DFT results

Formula	System	Theory	Remark	Coverage-induced change in adsorption energy from the clean surface (positive if weaker) [eV]
adsorbed NH2NH on Mo(110) (cyclopentadienyl precoverage 2.3 nm⁻²)	1.75 nm² cell	RPBE//rev-vdW-DF2	the same calculation in rev-vdW-DF2 missed its lab check on clean surfaces; the clean surface's cell may differ in width	0.56
H2O(ads) on PhEt/Ru(0001) (PhEt coverage 1.3 nm⁻²)	1.59 nm² cell, PhEt: ethylbenzene	rev-vdW-DF2	this method missed its lab check on clean surfaces; the clean surface's cell may differ in width	0.07
RhH(PF3)4(ads) on P-precovered Rh(111) with an P areal density of 5.1 × 10^14 cm⁻²	1.57 nm² cell	r²SCAN+rVV10//rev-vdW-DF2	the same calculation in rev-vdW-DF2 missed its lab check on clean surfaces; the slab's lower magnetic state isn't used; it binds differently on the clean surface	1.50
atomic O adsorbed on Ir(111) precovered with 1.9 (EtCp) per nm²	1.61 nm² cell	optB88-vdW//rev-vdW-DF2	the same calculation in rev-vdW-DF2 missed its lab check on clean surfaces; the clean surface's cell may differ in width	-0.03
Al(C2H5)3 adsorbed on the Cp-precovered, Al/Ni-terminated NiAl(110) surface (3.0 Cp/nm²)	1.64 nm² cell	optB88-vdW//rev-vdW-DF2	the same calculation in rev-vdW-DF2 missed its lab check on clean surfaces; the clean surface's cell may differ in width; it binds differently on the clean surface	0.13
Ti(C6H6)* on Si-terminated C54-TiSi2(111) precovered with 17.6 Si*/nm²	1.82 nm² cell	RPBE//rev-vdW-DF2	the same calculation in rev-vdW-DF2 missed its lab check on clean surfaces; the surface itself rearranges; the layer rearranges into a lower form than its reference; an adsorbed state may be short-lived; the layer is metastable; the clean surface's cell may differ in width	0.29
SiH4 adsorbed on the Ni/Si-terminated (111) surface of NiSi at an acetylacetonate precoverage of 1.9 nm⁻²	1.54 nm² cell, acac: acetylacetonate	optB88-vdW//rev-vdW-DF2	the same calculation in rev-vdW-DF2 missed its lab check on clean surfaces; the clean surface's cell may differ in width	-0.08